DFT results

| formula | space group | functional | result |
|---|---|---|---|
| Ba2TeI2 | No. 166 | rVV10 | elastic constant C13 13.15 GPa; elastic constant C33 21.40 GPa; elastic constant C44 9.06 GPa; Poisson's ratio (Hill average) 0.304 |
| YRbTe2 | No. 166 | DFT-PBEsol | elastic constant C13 19.22 GPa; elastic constant C33 51.12 GPa; elastic constant C44 20.42 GPa; Poisson's ratio (Hill average) 0.252; longitudinal speed of sound in a polycrystal 3.291 km/s; transverse speed of sound in a polycrystal 1.895 km/s |